| Compound | Space group | Functional | Remark | Result |
|---|---|---|---|---|
| SnZnCuAgTe₄ | I-4, No. 82 | DFT (r2SCAN) | - | E_hull (compound itself excluded from the hull) 5 meV atom⁻¹ |
| B2 PdBe | Pm-3m | DFT (r2SCAN) | - | E_hull (compound itself excluded from the hull) -42 meV atom⁻¹; density of states at the Fermi energy 0.46 per eV per atom |
| InAu₃Ag₃ | P6₃/m, No. 176 | DFT (r2SCAN) | with spin-orbit coupling | E_hull (compound itself excluded from the hull) 51 meV atom⁻¹ |
| gold diantimonide | C2/c, No. 15 | DFT (r2SCAN) | with spin-orbit coupling | E_hull (compound itself excluded from the hull) 38 meV atom⁻¹ |
| NbZr₇Pb₈O₂₄ | Pm-3m, No. 221 | r²SCANh | with spin-orbit coupling | E_hull (compound itself excluded from the hull) 136 meV atom⁻¹ |
| ThGdTe₆ | Amm2, No. 38 | DFT (r2SCAN) | - | E_hull (compound itself excluded from the hull) 20 meV atom⁻¹; density of states at the Fermi energy 0.22 per eV per atom |
| Au₂SrSe₂ | I4₁/amd, No. 141 | DFT (r2SCAN) | with spin-orbit coupling | E_hull (compound itself excluded from the hull) 53 meV atom⁻¹ |
| Zn₂Cd₂KP₃ | R-3m, No. 166 | DFT (r2SCAN) | - | E_hull (compound itself excluded from the hull) 67 meV atom⁻¹; cohesive energy of the solid 2.31 eV per atom |
| Bi₂Ni₂CoS₂ | C2/m, No. 12 | DFT (r2SCAN) | with spin-orbit coupling | E_hull (compound itself excluded from the hull) 56 meV atom⁻¹ |
| TaTi₄N₄ | I4/m, No. 87 | DFT (r2SCAN) | with spin-orbit coupling | E_hull (compound itself excluded from the hull) 42 meV atom⁻¹ |
| MoIn₂₀Bi₁₁Se₄₈ | P1, No. 1 | r²SCAN+rVV10 | with spin-orbit coupling | E_hull (compound itself excluded from the hull) 106 meV atom⁻¹ |
| HgP | R-3m, No. 166 | DFT (r2SCAN) | with spin-orbit coupling | E_hull (compound itself excluded from the hull) 59 meV atom⁻¹ |
| Bi₂Au₆Ca | P3m1, No. 156 | DFT (r2SCAN) | with spin-orbit coupling | E_hull (compound itself excluded from the hull) 44 meV atom⁻¹ |
| ReZrP | Pnma, No. 62 | DFT (r2SCAN) | - | E_hull (compound itself excluded from the hull) 134 meV atom⁻¹; density of states at the Fermi energy 0.43 per eV per atom |
| OsScP | P-62m, No. 189 | DFT (r2SCAN) | with spin-orbit coupling | E_hull (compound itself excluded from the hull) 53 meV atom⁻¹ |
| bismuth niobate | Pbcn, No. 60 | DFT (r2SCAN) | with spin-orbit coupling | E_hull (compound itself excluded from the hull) 36 meV atom⁻¹ |
| Pb3Ti2O7 | Cmc21 | r²SCAN+rVV10 | with spin-orbit coupling | E_hull (compound itself excluded from the hull) 44 meV atom⁻¹ |
| ScBiO₄ | P2/c, No. 13 | hybrid DFT (HSE06) | with spin-orbit coupling | E_hull (compound itself excluded from the hull) 64 meV atom⁻¹ |
| SnSr₄N₄ | P-1, No. 2 | hybrid DFT (HSE06) | with spin-orbit coupling | E_hull (compound itself excluded from the hull) 51 meV atom⁻¹ |
| Bi₂Ag₂La | Cmcm, No. 63 | DFT (r2SCAN) | with spin-orbit coupling | E_hull (compound itself excluded from the hull) 32 meV atom⁻¹ |
| Pb8CrTi7O24 | Pm-3m | hybrid DFT (HSE06) | with spin-orbit coupling | E_hull (compound itself excluded from the hull) 76 meV atom⁻¹ |
| Sr7LaBi16O48 | P-31m | hybrid DFT (HSE06) | with spin-orbit coupling | E_hull (compound itself excluded from the hull) 44 meV atom⁻¹ |
| IrZr₂ | I4/mcm, No. 140 | r²SCAN+rVV10 | with spin-orbit coupling | E_hull (compound itself excluded from the hull) 32 meV atom⁻¹ |
| CoBi₁₅Y₁₆O₄₈ | P1, No. 1 | DFT (r2SCAN) | with spin-orbit coupling | E_hull (compound itself excluded from the hull) 89 meV atom⁻¹ |
| Ti₅CO₂N₂ | R-3m, No. 166 | DFT (r2SCAN) | - | E_hull (compound itself excluded from the hull) 114 meV atom⁻¹; cohesive energy of the solid 6.64 eV per atom; density of states at the Fermi energy 0.50 per eV per atom |
| RuTiCa₂O₆ | P2₁/c, No. 14 | DFT (r2SCAN) | - | E_hull (compound itself excluded from the hull) 0 meV atom⁻¹; density of states at the Fermi energy 0.15 per eV per atom |
| SnTm₈Pb₁₅Sb₈O₄₈ | P1, No. 1 | r²SCANh | with spin-orbit coupling | E_hull (compound itself excluded from the hull) 46 meV atom⁻¹ |
| SnGe | F-43m | DFT (r2SCAN) | with spin-orbit coupling | E_hull (compound itself excluded from the hull) 31 meV atom⁻¹ |